r2SCAN+rVV10 gives SiH3Cl adsorbed on the hydroxylated anatase TiO2 (001) surface (4.7 terminal OH nm⁻²) (undissociated, 0.78 molecules/nm²) (remark: partly dissociated, with a bond stretched by over 18%; the real surface's reconstruction is left out) a shortest bond from adsorbate Cl to surface Ti of 2.42 Å, a shortest bond from adsorbate H to surface Ti of 2.09 Å, a shortest bond from adsorbate Si to surface O of 1.67 Å, a largest change in d(Si–Cl) from the free to the adsorbed molecule of 0.495 Å and a largest change in d(Si–H) from the free to the adsorbed molecule of 0.079 Å.
rev-vdW-DF2 gives atomic Cl adsorbed on Si-terminated C54-TiSi2(111) precovered with 17.6 Ti per nm² (in-plane cell area 1.36 nm²) (remark: the program warned about an electronic state) a shortest Cl–Ti bond length between adsorbate and surface of 2.43 Å.
RPBE predicts that Cl2 adsorbed on bare TiN(100) (coverage 0.86 per nm², reacted: split into 2 × Cl (on Ti), 1 Cl-Cl bond opened) has a shortest bond from adsorbate Cl to surface Ti of 2.35 Å.
r2SCAN+rVV10 gives HCl on unpassivated, bare Ti(0001) (coverage 0.84 per nm², reacted: split into Cl (on Ti) and H (on Ti), 1 Cl-H bond opened) (remark: the slab's magnetism is unchecked; the slab's magnetism is probably much exaggerated) a shortest bond from adsorbate Cl to surface Ti of 2.49 Å and a shortest bond from adsorbate H to surface Ti of 1.96 Å.